Calculated properties

We ran GGA-PBEsol on orthorhombic ZrMoSi (space group Fmmm) and found that its wavenumber of the lowest-lying optical phonon at the Brillouin zone centre (negative if imaginary) is 133.6 cm⁻¹, its λ is 0.543 and its 300 K electron mean free path is 3.172 nm.
When rhombohedral BiInS3 (space group R-3) is calculated with MACE-MPA-0 (machine-learned potential), the elastic constant C44 is 19.35 GPa, the max. Γ phonon freq. (computed cell) is 285.7 cm⁻¹, the νH is 0.373, the longitudinal wave velocity of the polycrystalline aggregate is 3.946 km s⁻¹, the transverse sound velocity vt of the polycrystalline aggregate is 1.776 km s⁻¹ and the Debye temperature from elastic wave velocities is 203.4 K.
When hexagonal CaZnOTe (space group P6_3mc) is calculated with TM, the atomic volume is 21 Å³ per atom.
When tetragonal RbLiTe (space group P4/nmm) is calculated with GGA-PBEsol, the computed band gap Eg is 2.3 eV.
When hexagonal Li5Pd (space group P-62m) is calculated with revTPSS, the DOS near EF (about ±0.2 eV) is 0.340 states/eV per atom.
We ran r²SCAN on SrNb2Se6 (space group C2/m) and found that its crystallographic density Dx is 4.665 g/cc, its average distance from each atom to its closest neighbor is 2.514 Å, its a is 12.53 Å, its unit-cell parameter b is 4.890 Å, its c lattice constant is 9.507 Å and its ∠(a, c) of the conventional cell is 114.0 deg.
We ran GGA-PBEsol on orthorhombic LaAuTe2 (space group Pnnm) and found that its Voigt–Reuss–Hill shear modulus is 8.80 GPa, its VRH-averaged elastic modulus E is 24.17 GPa, its νH is 0.373, its longitudinal wave velocity of the polycrystalline aggregate is 2.414 km s⁻¹ and its transverse sound velocity vt of the polycrystalline aggregate is 1.086 km s⁻¹.
When rhombohedral Li2TlAsI6 (space group R-3) (-1% uniaxial strain along [0001]) is calculated with r2SCAN+SOC, the total energy per atom referenced to zero strain is 0.144 meV atom⁻¹ and the axial stress under uniaxial loading (tensile positive) is -0.123 GPa.